Simulation summary

Rh3Si2 (P-3m1, No. 164), biaxially strained by +3% in the (10-10) plane, cell otherwise fixed; PBEsol; average nearest-neighbor distance ⟨d_NN⟩: 2.413 Å; shortest Rh–neighbor distance in the first coordination shell: 2.385 Å; maximum distance from Rh to its first-shell neighbors: 2.964 Å
NaNbS2 (P6_3/mmc, No. 194), biaxially strained by -2.25% in the (0001) plane, cell otherwise fixed; PBE; average nearest-neighbor distance ⟨d_NN⟩: 2.556 Å; shortest Na–neighbor distance in the first coordination shell: 2.762 Å; maximum distance from Na to its first-shell neighbors: 2.762 Å
Sc2Se2SnTe2, two-dimensional structure; rVV10; average nearest-neighbor distance ⟨d_NN⟩: 2.836 Å; vertical distance between the top and bottom atoms: 11.15 Å; unit-cell parameter a: 4.033 Å; average distance from the Sc site to its 6 nearest neighbors: 2.870 Å
CHf4N3 (R-3m, No. 166), uniaxial [0001] strain of +3%, laterally clamped; PBEsol; average nearest-neighbor distance ⟨d_NN⟩: 2.270 Å; shortest N–neighbor distance in the first coordination shell: 2.270 Å; maximum distance from N to its first-shell neighbors: 2.325 Å
Ag2AsNaS4 (I-42m, No. 121), in the unit cell of NaAg2SbS4; LDA; average nearest-neighbor distance ⟨d_NN⟩: 2.368 Å; average distance from the As site to its 4 nearest neighbors: 2.218 Å
ordered AlTe0.5Se0.5 (R3m, No. 160), strained +0.75% in shear between [11-20] and [0001]; PBE+D3(BJ); average nearest-neighbor distance ⟨d_NN⟩: 2.548 Å; shortest Se–neighbor distance in the first coordination shell: 2.505 Å; maximum distance from Se to its first-shell neighbors: 2.505 Å
O3-NaO2Rh (R-3m, No. 166), biaxially strained by +3% in the (0001) plane, cell otherwise fixed; PBEsol; average nearest-neighbor distance ⟨d_NN⟩: 2.175 Å; shortest Na–neighbor distance in the first coordination shell: 2.441 Å; maximum distance from Na to its first-shell neighbors: 2.441 Å
CGeN2O (P2_1, No. 4), strained +0.75% in shear between [100] and [010]; PBEsol; average nearest-neighbor distance ⟨d_NN⟩: 1.511 Å; shortest N–neighbor distance in the first coordination shell: 1.443 Å; maximum distance from N to its first-shell neighbors: 1.474 Å